{"formula": "TlThN", "sg": "P4/nmm", "case": "(001) surface", "xc": "DFT (r2SCAN)", "surface energy γ [J/m2]": 0.8}